Computed values

crystal  space group  method  result
Ba2ZnP2  #72  r²SCAN+rVV10  modulus of elasticity in shear 22.8 GPa; Young's modulus E 58.9 GPa; Poisson ratio (ν) 0.29; mass density 4.73 g/cc; inverse volume compressibility 46.6 GPa; A^U 0.48
Sc3ZrCo4  #123  r2SCAN  interband ε2 averaged over 800–2500 nm 11
AgBIF4  C2/m  r²SCAN+rVV10  4d-projected electron count per Ag site in the occupied bands 9.8; occupied Ag 4d band center relative to the valence band maximum -2.09 eV; 2p-projected electron count per B site in the occupied bands 0.8; occupied B 2p band center relative to the valence band maximum -6.97 eV; 5p-projected electron count per I site in the occupied bands 4.9; occupied I 5p band center relative to the valence band maximum -2.13 eV
Sc7Ni2S2  #44  r2SCAN  saturation magnetisation μ_0M_s 0.034 T; spin polarisation at the Fermi level 9 %